DFT results

Within PET-OMAD-S (machine-learned potential), In2Al4P3As3 (P3m1) (-2% biaxial strain in the (0001) plane) is found to have a cell volume per atom of 22.6 A^3/atom.

Within BLYP, ordered Cd$_{0.5}$Hg$_{0.25}$Zn$_{0.25}$Se (#156) is found to have a cell volume per atom of 30.3 A^3/atom.

Within MS2, SrMg$_2$AuGa (#107) is found to have a cell volume per atom of 23.9 A^3/atom.

ordered BaS$_{0.5}$Te$_{0.5}$ (#166) was studied in PET-OMAD-S (machine-learned potential), where its cell volume per atom equals 36.5 A^3/atom.

Within PBEsol, Be$_4$S$_3$O (#215) is found to have a cell volume per atom of 12.1 A^3/atom.

Pt$_2$CoNi (#12) was studied in r2SCAN, where its cell volume per atom equals 13.5 A^3/atom.

ZnGa$_4$As$_4$S (#160) was studied in PBEsol, where its cell volume per atom equals 22.0 A^3/atom.

Within PET-MAD-S 1.6 (machine-learned potential), SrIrCuZn (#160) is found to have a cell volume per atom of 21.1 A^3/atom.

BaAl2AgSi (I4mm) was studied in r2SCAN+SOC, where its cell volume per atom equals 22.2 A^3/atom.

ordered Mg$_{0.75}$Zn$_{0.25}$Se$_{0.75}$Te$_{0.25}$ (#6) was studied in r2SCAN, where its cell volume per atom equals 27.0 A^3/atom.

Sc$_3$Au$_2$Pt (#123) was studied in SevenNet-0 (machine-learned potential), where its cell volume per atom equals 19.4 A^3/atom.

AuNiO$_2$ (#166) was studied in BEEF-vdW, where its cell volume per atom equals 12.0 A^3/atom.

Within PBEsol, TaRh$_2$Zn (#225) is found to have a cell volume per atom of 14.4 A^3/atom.

InGa2Ge (Pmmm) was studied in r2SCAN, where its cell volume per atom equals 20.8 A^3/atom.

Within HISS+SOC, NaIn$_3$P$_2$Te$_2$ (#115) is found to have a cell volume per atom of 30.8 A^3/atom.

Within PBEsol+SOC, Mg$_5$PdZn (#123) is found to have a cell volume per atom of 19.8 A^3/atom.